Task: estimate the DFT (r2SCAN) result for an H atom (neighbours In at 1.79 Å (which has 5 O), In at 1.92 Å (4 O); nearest O at 2.35 and 2.37 Å) at interstitial H (charge -1; as H on metal; nearest metals In at 1.8 Å, In at 1.9 Å, Zn at 2.6 Å, Ga at 2.8 Å and In at 3.4 Å) in amorphous InGaZnO4 of low density (5.24 g/cm³) (remark: such values missed their lab check, which had only other elements; a learned potential made the glass; usually not the lowest form at this charge; includes a lasting rearrangement of the glass).
Answer: quadrupole coupling C_Q of ²H 0.058 MHz and field-gradient asymmetry η 0.44

Task: estimate the HSE06 on r2SCAN geometries result for an H atom (neighbours Zn at 1.70 Å (which has 3 O), Zn at 1.71 Å (3 O); nearest O at 2.70 and 2.88 Å) at an O vacancy holding one H (charge +1; as H on metal; the missing O was bonded to 1 In, 1 Ga and 2 Zn; nearest metals Zn at 1.8 Å, Zn at 2.1 Å, In at 2.5 Å, Ga at 2.9 Å and Zn at 3.4 Å) in amorphous 4:2:3 indium-gallium-zinc oxide (remark: such values missed their lab check, which had only other elements; a learned potential made the glass).
Answer: quadrupole coupling C_Q of ²H 0.082 MHz and field-gradient asymmetry η 0.05

Q: What does DFT (r2SCAN) give for an H atom (neighbours Ga at 1.76 Å (which has 4 O), In at 1.94 Å (4 O); nearest O at 2.50 and 2.62 Å; H at 2.20 Å) at an O vacancy holding two H (charge 0; as two H on metals; the missing O was bonded to 2 In and 1 Ga; nearest metals In at 1.8 Å, Ga at 1.8 Å, In at 2.3 Å, Ga at 3.1 Å and Ga at 3.2 Å) in amorphous 1:3:2 indium-gallium-zinc oxide (remark: such values missed their lab check, which had only other elements; a learned potential made the glass)?
A: The quadrupole coupling C_Q of ²H is 0.039 MHz and the field-gradient asymmetry η is 0.75.